First-principles data

formula; space group; system; functional; remark; result
BaNiC2; Amm2; holes; r²SCAN + spin-orbit coupling; The undoped crystal's own electrons and holes change the coefficient by 10 μV/K or more up to 10¹⁸ per cm³ at 300 K, up to 10²⁰ at 600 K and up to 10²⁰ at 900 K, and the second set's often at heavier doping and lower temperature too. Those values, of which some even have their sign reversed, hang on the gap, and on giving electrons and holes the same relaxation time. r2SCAN usually makes a gap too narrow. HSE06 gives these bands a gap of 0.77 eV; "Seebeck coefficient at 600 K (doping 1e+18 per cm³) -59 μV/K; Seebeck coefficient at 600 K (doping 1e+19 per cm³) 122 μV/K; Seebeck coefficient at 600 K (doping 1e+20 per cm³) 280 μV/K; Seebeck coefficient at 600 K (doping 1e+21 per cm³) 137 μV/K"
AgAuTe; C2/m; electrons; HSE06 + spin-orbit coupling; -; "Seebeck coefficient at 600 K (doping 1e+18 per cm³) 11 μV/K; Seebeck coefficient at 600 K (doping 1e+19 per cm³) 11 μV/K; Seebeck coefficient at 600 K (doping 1e+20 per cm³) 9 μV/K; Seebeck coefficient at 600 K (doping 1e+21 per cm³) -18 μV/K"
β′-As2Te3; P21/m; electrons; DFT-HSE06; -; "Seebeck coefficient at 600 K (doping 1e+18 per cm³) -529 μV/K; Seebeck coefficient at 600 K (doping 1e+19 per cm³) -349 μV/K; Seebeck coefficient at 600 K (doping 1e+20 per cm³) -188 μV/K; Seebeck coefficient at 600 K (doping 1e+21 per cm³) -68 μV/K"
Cu2CdSiSe2S2; C2; holes; r²SCAN + spin-orbit coupling; The undoped crystal's own electrons and holes change the coefficient by 10 μV/K or more up to 10¹⁸ per cm³ at 900 K, and the second set's often at heavier doping and lower temperature too. Those values hang on the gap, and on giving electrons and holes the same relaxation time. r2SCAN usually makes a gap too narrow. HSE06 gives these bands a gap of 1.85 eV; "Seebeck coefficient at 600 K (doping 1e+18 per cm³) 730 μV/K; Seebeck coefficient at 600 K (doping 1e+19 per cm³) 532 μV/K; Seebeck coefficient at 600 K (doping 1e+20 per cm³) 339 μV/K; Seebeck coefficient at 600 K (doping 1e+21 per cm³) 171 μV/K"
luzonite-type In0.75Ga0.25As; P-43m; holes; HSE06 + spin-orbit coupling; -; "Seebeck coefficient at 600 K (doping 1e+18 per cm³) 523 μV/K; Seebeck coefficient at 600 K (doping 1e+19 per cm³) 359 μV/K; Seebeck coefficient at 600 K (doping 1e+20 per cm³) 182 μV/K; Seebeck coefficient at 600 K (doping 1e+21 per cm³) 74 μV/K"
KLiPO3F·H2O; P21/c; holes; HSE06 + spin-orbit coupling; The holes are so heavy that they may hop rather than move in bands, which the calculation assumes; "Seebeck coefficient at 600 K (doping 1e+18 per cm³) 800 μV/K; Seebeck coefficient at 600 K (doping 1e+19 per cm³) 601 μV/K; Seebeck coefficient at 600 K (doping 1e+20 per cm³) 403 μV/K; Seebeck coefficient at 600 K (doping 1e+21 per cm³) 200 μV/K"
Ba8HfTi7O24; I4mm; holes; r²SCAN + spin-orbit coupling; -; "Seebeck coefficient at 600 K (doping 1e+18 per cm³) 717 μV/K; Seebeck coefficient at 600 K (doping 1e+19 per cm³) 519 μV/K; Seebeck coefficient at 600 K (doping 1e+20 per cm³) 322 μV/K; Seebeck coefficient at 600 K (doping 1e+21 per cm³) 132 μV/K"
bertrandite Be4Si2O7(OH)2; -; holes; HSE06 + spin-orbit coupling; -; "Seebeck coefficient at 600 K (doping 1e+18 per cm³) 792 μV/K; Seebeck coefficient at 600 K (doping 1e+19 per cm³) 593 μV/K; Seebeck coefficient at 600 K (doping 1e+20 per cm³) 395 μV/K; Seebeck coefficient at 600 K (doping 1e+21 per cm³) 197 μV/K"
Ba2CaP2; P21/c; holes; r²SCAN + spin-orbit coupling; -; "Seebeck coefficient at 600 K (doping 1e+18 per cm³) 739 μV/K; Seebeck coefficient at 600 K (doping 1e+19 per cm³) 541 μV/K; Seebeck coefficient at 600 K (doping 1e+20 per cm³) 343 μV/K; Seebeck coefficient at 600 K (doping 1e+21 per cm³) 146 μV/K"
ordered GeTe0.5Se0.5; R3m; electrons; HSE06 + spin-orbit coupling; -; "Seebeck coefficient at 600 K (doping 1e+18 per cm³) -179 μV/K; Seebeck coefficient at 600 K (doping 1e+19 per cm³) -330 μV/K; Seebeck coefficient at 600 K (doping 1e+20 per cm³) -181 μV/K; Seebeck coefficient at 600 K (doping 1e+21 per cm³) -59 μV/K"
AgCd2AlS4; I-42m; electrons; r²SCAN + spin-orbit coupling; -; "Seebeck coefficient at 600 K (doping 1e+18 per cm³) -384 μV/K; Seebeck coefficient at 600 K (doping 1e+19 per cm³) -196 μV/K; Seebeck coefficient at 600 K (doping 1e+20 per cm³) -64 μV/K"
Sr2CaAl2As4; C2/m; holes; HSE06 + spin-orbit coupling; -; "Seebeck coefficient at 600 K (doping 1e+18 per cm³) 600 μV/K; Seebeck coefficient at 600 K (doping 1e+19 per cm³) 404 μV/K; Seebeck coefficient at 600 K (doping 1e+20 per cm³) 216 μV/K; Seebeck coefficient at 600 K (doping 1e+21 per cm³) 68 μV/K"
alpha-Sr2V2O7; P-1; holes; r²SCAN + spin-orbit coupling; The holes are so heavy that they may hop rather than move in bands, which the calculation assumes; "Seebeck coefficient at 600 K (doping 1e+18 per cm³) 830 μV/K; Seebeck coefficient at 600 K (doping 1e+19 per cm³) 631 μV/K; Seebeck coefficient at 600 K (doping 1e+20 per cm³) 433 μV/K; Seebeck coefficient at 600 K (doping 1e+21 per cm³) 236 μV/K"
InAsS3; Cmc21; holes; r²SCAN + spin-orbit coupling; The undoped crystal's own electrons and holes change the coefficient by 10 μV/K or more up to 10¹⁸ per cm³ at 900 K, and the second set's often at heavier doping and lower temperature too. Those values hang on the gap, and on giving electrons and holes the same relaxation time. r2SCAN usually makes a gap too narrow. HSE06 gives these bands a gap of 1.48 eV; "Seebeck coefficient at 600 K (doping 1e+18 per cm³) 676 μV/K; Seebeck coefficient at 600 K (doping 1e+19 per cm³) 478 μV/K; Seebeck coefficient at 600 K (doping 1e+20 per cm³) 283 μV/K; Seebeck coefficient at 600 K (doping 1e+21 per cm³) 109 μV/K"
Hf2RuPdSb2; I-42d; holes; HSE06 + spin-orbit coupling; -; "Seebeck coefficient at 600 K (doping 1e+18 per cm³) 642 μV/K; Seebeck coefficient at 600 K (doping 1e+19 per cm³) 444 μV/K; Seebeck coefficient at 600 K (doping 1e+20 per cm³) 252 μV/K; Seebeck coefficient at 600 K (doping 1e+21 per cm³) 103 μV/K"
Sr2ScTaS6; P21/c; holes; HSE06 + spin-orbit coupling; -; "Seebeck coefficient at 600 K (doping 1e+18 per cm³) 579 μV/K; Seebeck coefficient at 600 K (doping 1e+19 per cm³) 383 μV/K; Seebeck coefficient at 600 K (doping 1e+20 per cm³) 204 μV/K; Seebeck coefficient at 600 K (doping 1e+21 per cm³) 92 μV/K"
SrYAgSe2S; Cmcm; electrons; HSE06 + spin-orbit coupling; -; "Seebeck coefficient at 600 K (doping 1e+18 per cm³) -534 μV/K; Seebeck coefficient at 600 K (doping 1e+19 per cm³) -338 μV/K; Seebeck coefficient at 600 K (doping 1e+20 per cm³) -159 μV/K; Seebeck coefficient at 600 K (doping 1e+21 per cm³) -52 μV/K"
Ba2S3; I41md; electrons; r²SCAN + spin-orbit coupling; -; "Seebeck coefficient at 600 K (doping 1e+18 per cm³) -745 μV/K; Seebeck coefficient at 600 K (doping 1e+19 per cm³) -547 μV/K; Seebeck coefficient at 600 K (doping 1e+20 per cm³) -348 μV/K; Seebeck coefficient at 600 K (doping 1e+21 per cm³) -146 μV/K"
AuOF; R-3; holes; r²SCAN + spin-orbit coupling; The holes are so heavy that they may hop rather than move in bands, which the calculation assumes; "Seebeck coefficient at 600 K (doping 1e+18 per cm³) 789 μV/K; Seebeck coefficient at 600 K (doping 1e+19 per cm³) 591 μV/K; Seebeck coefficient at 600 K (doping 1e+20 per cm³) 392 μV/K; Seebeck coefficient at 600 K (doping 1e+21 per cm³) 193 μV/K"
zinc indium telluride; P-42m; electrons; HSE06 + spin-orbit coupling; -; "Seebeck coefficient at 600 K (doping 1e+18 per cm³) -498 μV/K; Seebeck coefficient at 600 K (doping 1e+19 per cm³) -305 μV/K; Seebeck coefficient at 600 K (doping 1e+20 per cm³) -136 μV/K"
InCl; Cmcm; electrons; r²SCAN + spin-orbit coupling; -; "Seebeck coefficient at 600 K (doping 1e+18 per cm³) -566 μV/K; Seebeck coefficient at 600 K (doping 1e+19 per cm³) -369 μV/K; Seebeck coefficient at 600 K (doping 1e+20 per cm³) -185 μV/K; Seebeck coefficient at 600 K (doping 1e+21 per cm³) -60 μV/K"
CuZn3InS5; P1; electrons; r²SCAN + spin-orbit coupling; -; "Seebeck coefficient at 600 K (doping 1e+18 per cm³) -372 μV/K; Seebeck coefficient at 600 K (doping 1e+19 per cm³) -187 μV/K; Seebeck coefficient at 600 K (doping 1e+20 per cm³) -61 μV/K"
Sc2OSe2; C2/m; holes; r²SCAN + spin-orbit coupling; -; "Seebeck coefficient at 600 K (doping 1e+18 per cm³) 587 μV/K; Seebeck coefficient at 600 K (doping 1e+19 per cm³) 391 μV/K; Seebeck coefficient at 600 K (doping 1e+20 per cm³) 215 μV/K; Seebeck coefficient at 600 K (doping 1e+21 per cm³) 98 μV/K"
B6P; R-3m; holes; HSE06 + spin-orbit coupling; -; "Seebeck coefficient at 600 K (doping 1e+18 per cm³) 574 μV/K; Seebeck coefficient at 600 K (doping 1e+19 per cm³) 380 μV/K; Seebeck coefficient at 600 K (doping 1e+20 per cm³) 222 μV/K; Seebeck coefficient at 600 K (doping 1e+21 per cm³) 132 μV/K"